Formula & Symmetry & Functional & Volume [Å³/atom] \\
\hline
Pb4VO5(BO3) & P21/c & DFT-r2SCAN & 15.9 \\